| formula | case | functional | remark | desorption energy of the etch product [eV] |
|---|---|---|---|---|
| alpha-AlF$_{3}$(11$\bar{2}$0) | reaction Al(C2H5)2* + F* → Al vacancy + AlF(C2H5)2(g) at a top Al atom (originally bonded to 5 F), 1.39 nm² surface cell | rev-vdW-DF2//r2SCAN+rVV10 | not checked against measurements; a state may be metastable | 2.29 |
| fluorinated m-ZrO$_{2}$($\bar{1}$11) with 18.0 F/nm² | reaction ZrH3* + F* → Zr vacancy + ZrH3F(g) at a top Zr atom (originally bonded to 6 F; already out on the surface, 6.4 Å from its lattice site), surface: rebuilt, cell area: 1.33 nm² | r2SCAN+rVV10 | not checked against measurements; includes a rearrangement of the surface; the surface has many rebuilt forms, and lower ones may exist; the surface is metastable, as it has a lower form | 3.87 |
| (110) surface of MgF$_{2}$ | reaction Mg(OiPr)2* → Mg vacancy + Mg(OiPr)2(g) at a top Mg atom (originally bonded to 5 F), 1.58 nm² surface cell | rev-vdW-DF2//r2SCAN+rVV10 | not checked against measurements; a state may be metastable | 5.13 |